First-principles data

Formula	Case	Functional	Remark	log10(net TOF / s⁻¹) at 150 °C, without competing reactions	log10(net TOF / s⁻¹) at 250 °C, without competing reactions	log10(net TOF / s⁻¹) at 350 °C, without competing reactions
non-crystalline HfO2 with 6.7 surface OH groups per square nanometer	reaction [C4H9S]* + Y(MeCp)3 → MeCp* + [C4H9S]Y(MeCp)2 (Y(MeCp)3 = tris(methylcyclopentadienyl)yttrium) at a full inhibitor layer of butanethiol (bound by BuSH + OH* → C4H9S* + H2O; 3.3 per nm²), less one molecule per cell,, 1.19 nm² supercell, gas pressure 10 Pa	transition-state theory on HSE06-D3(BJ)//r2SCAN+rVV10	not checked against measurements; from a constrained structure, not a true saddle; one patch of a glass that a learned potential made; the constraint may raise the top; the products lie above the transition state; the separated products may be too high; with estimated vibrations	-19.1	-13.3	-10.5